formula; space group; theory; remark; magnetization M [μB/atom]
LaP; No. 194; DFT-r2SCAN; -; 0.0
YInO3; No. 62; DFT-r2SCAN; -; 0.0
Th3Pd3Hg; R-3; DFT-PBE; -; 0.0
Sr2ScSbO6; No. 225; r2SCAN+rVV10; -; 0.0
TiFeRu2; No. 225; DFT-r2SCAN; the magnetic order is undecided; 1.0
Y2CBr2; No. 164; HSE06+D3; -; 0.0
K3NaBe2F8; No. 164; r2SCAN+rVV10; -; 0.0
ZnHfF6; No. 225; DFT-r2SCAN; -; 0.0